Calculated properties

Formula & Method & Nearest surface Si distance from adsorbate Zr [angstrom] & Shortest bond from adsorbate Zr to surface Zr [angstrom] & Nearest surface Si distance from adsorbate O [angstrom] & r_max(Zr–C), adsorbate-internal bonds [angstrom] & Length of the longest C-C bond within the adsorbed species [angstrom] & r(Zr–O) within the adsorbate [angstrom] \\
\hline
Zr(CH3O)(MeCp)2 adsorbed on Si-terminated ZrSi2(021) (axes c < a < b) & rev-vdW-DF2 & 2.81 & 3.85 & 1.82 & 2.62 & 1.50 & 2.21 \\